GaN (10-10) surface, otherwise clean, reaction H* + H* → H2(g) (recombinative desorption) at two top atoms that surface each other across a trough (Ga-H and N-H), surface supercell of 1.32 nm² | transition-state theory on r²SCAN+rVV10 (remark: this method missed its lab check on barriers) | log10 of the rate constant of crossing the barrier in s⁻¹ (700 °C): 6.3 | log10 of the rate constant of crossing the barrier in s⁻¹ (900 °C): 7.4 | log10 of the rate constant of crossing the barrier in s⁻¹ (1100 °C): 8.3